tetragonal Ag1 Cd1 Cu1 Si1 Te4 in I-4, No. 82 | r2SCAN+rVV10 | hole mass (in the ab plane) 0.53 m_e | hole mass (along c) 0.45 m_e
monoclinic O8 Pd3 Sr2 in C2/m, No. 12 | r²SCAN | hole mass (at 12° from a) 2.3 m_e | hole mass (at 12° from the normal to the ab plane) 5.4 m_e | hole mass (along b) 7.6 m_e
tetragonal Hf1 P2 S6 in P4<sub>2</sub>/m, No. 84 | r²SCAN | hole mass (in the ab plane) 1.9 m_e | hole mass (along c) 0.46 m_e
tetragonal Na1 P1 Se4 Zn1 in I-4, No. 82 | r2SCAN+rVV10 | hole mass (in the ab plane) 1.8 m_e | hole mass (along c) 8.7 m_e